hexagonal close-packed yttrium (0001), 13.9 Å film | PBEsol | mean distance to the nearest neighbour 3.437 Å | distance between the film's outermost nuclei 11.08 Å | shortest distance between two atoms 3.421 Å
GaSe (C2/m), sheet, 3 layers | r2SCAN+D3(BJ) | mean distance to the nearest neighbour 2.445 Å | height between the outermost atoms 14.15 Å | mean spacing of the layers 5.493 Å
HfSnO4 (100) (Cmmm), 3.4 Å film | PBE | mean distance to the nearest neighbour 2.055 Å | distance between the film's outermost nuclei 2.544 Å | shortest distance between two atoms 2.053 Å
Tl3Pb (0001) (P63/mmc), 11.2 Å film | LDA | mean distance to the nearest neighbour 3.317 Å | distance between the film's outermost nuclei 8.349 Å | shortest distance between two atoms 3.306 Å
tellurium (Te) (Cmmm), (100) surface, 11.3 Å film | PBEsol | mean distance to the nearest neighbour 3.069 Å | distance between the film's outermost nuclei 8.600 Å | shortest distance between two atoms 3.050 Å
FeSi-type ruthenium monosilicide (001) (P213), 7.0 Å film | LDA | mean distance to the nearest neighbour 2.394 Å | distance between the film's outermost nuclei 5.381 Å | shortest distance between two atoms 2.379 Å
D022 vanadium trialuminide (100) (I4/mmm), 5.6 Å film | PBEsol | mean distance to the nearest neighbour 2.645 Å | distance between the film's outermost nuclei 3.887 Å | shortest distance between two atoms 2.569 Å
palladium (Pd), slab cut parallel to the (001) plane, about 10 Å thick, with Cu for the outermost Pd | PBEsol | mean distance to the nearest neighbour 2.595 Å | height between the outermost atoms 7.301 Å | distance from a replaced site to the nearest atom of the rest of the film 2.559 Å
BaMgSi (100) (P4/nmm), 11.5 Å film | r2SCAN | mean distance to the nearest neighbour 2.938 Å | distance between the film's outermost nuclei 9.434 Å | shortest distance between two atoms 2.642 Å
LiCaP (10-10) (P-62m), 18.0 Å film | PBEsol | mean distance to the nearest neighbour 2.696 Å | distance between the film's outermost nuclei 16.90 Å | shortest distance between two atoms 2.566 Å
zinc-blende CdTe (F-43m), (110) surface, 16.1 Å film | PBEsol | mean distance to the nearest neighbour 2.782 Å | distance between the film's outermost nuclei 14.20 Å | shortest distance between two atoms 2.755 Å
titanium(III) oxychloride (TiOCl) (Pmmn), 2D form, 1 layer | r2SCAN+D3(BJ) (remark: doubtful: the k-mesh, or the interpolation on it, may be too coarse) | mean distance to the nearest neighbour 2.121 Å | height between the outermost atoms 5.009 Å | lattice constant a 3.229 Å | lattice constant b 3.954 Å